crystal  functional  remark  adsorption energy from the free atom (negative if bound) [eV]
a single Al adatom on Ni(111) under 1.5% of biaxial compression  RPBE  the same calculation in r2SCAN+rVV10 missed its lab check on metal adatoms  -3.472
single Cl atom adsorbed on Zn(0001)  RPBE  not checked against measurements  -2.875
a single Na adatom on monolayer 1T-PtS2  HSE06+D3(BJ)//r2SCAN+rVV10  the same calculation in r2SCAN+rVV10 missed its lab check on metal adatoms; the program warned about an electronic state; may depend on the cell and k-mesh  -1.814
a single S adatom on Ir(111)  PBEsol  not checked against measurements  -5.836
a single Mn adatom on TiN(111), with a full layer of O in the places of the next N  r2SCAN+rVV10  this method missed its lab check on metal adatoms; an idealized termination  -2.724
one adsorbed gallium atom on a dimerized Si(100)-(2×1) surface whose dimer atoms each carry a single chlorine atom  PBEsol  the same calculation in r2SCAN+rVV10 missed its lab check on metal adatoms  -2.164
adsorbed Co monomer on a pseudomorphic Ir double layer on Rh(111)  PBEsol  the same calculation in r2SCAN+rVV10 missed its lab check on metal adatoms; the added element's arrangement is assumed  -4.685
a single Co adatom on Mg(0001)  r2SCAN+rVV10  this method missed its lab check on metal adatoms  -2.533
a single Ag adatom on monolayer 1T-HfS2  PBEsol  the same calculation in r2SCAN+rVV10 missed its lab check on metal adatoms  -1.703
a single Sb adatom on bare NiAl(110)  rev-vdW-DF2  not checked against measurements  -3.655
single Ti atom adsorbed on Hf(0001)  RPBE  the same calculation in r2SCAN+rVV10 missed its lab check on metal adatoms; the slab's magnetism may be an artefact  -3.756
single In_ad on bare, dimerized Ge(100) (buckled, p(2×2))  r2SCAN+rVV10  this method missed its lab check on metal adatoms; may depend on the cell and k-mesh  -2.516